Computed values

| formula | method | spacing [Å] |
|---|---|---|
| Pt(111) deposited on baddeleyite-type ZrO2(001) | r²SCAN+rVV10 | 1.71 |
| Ru(0001) deposited on corundum-type Ga2O3(01−12) | r²SCAN+rVV10 | 2.02 |
| Ir(111) on LaAlO3(10−14) (rhombohedral perovskite structure) | r²SCAN+rVV10 | 2.02 |
| NiAl(110) on KBr(001) (rock salt structure) | r²SCAN+rVV10 | 3.64 |
| Os(0001) deposited on Zr-terminated CaZrO3(010) | r²SCAN+rVV10 | 2.15 |
| W(110) deposited on NaTaO3(010) | r²SCAN+rVV10 | 2.30 |
| Ta(110) deposited on baddeleyite-type ZrO2(−111) | r²SCAN+rVV10 | 1.41 |
| Ag(001) deposited on baddeleyite-type ZrO2(−111) | r²SCAN+rVV10 | 1.93 |
| CuZn(110) on Hf-ended SrHfO3(101) (orthorhombic perovskite structure) | r²SCAN+rVV10 | 2.29 |
| Pt(111) deposited on CaWO4(112) | r²SCAN+rVV10 | 1.90 |
| Zr(0001) on Li2O(111) (antifluorite structure) | r²SCAN+rVV10 | 2.73 |
| Pb(001) deposited on polar orthorhombic hafnia-type HfO2(110) | r²SCAN+rVV10 | 2.45 |
| Pb(001) on ZrO2(−111) (baddeleyite structure) | r²SCAN+rVV10 | 2.33 |
| Mo(110) deposited on Hf-terminated SrHfO3(101) | r²SCAN+rVV10 | 1.82 |
| Ag(111) deposited on KBr(001) | r²SCAN+rVV10 | 3.22 |
| Co(0001) deposited on CaF2(111) | r²SCAN+rVV10 | 2.37 |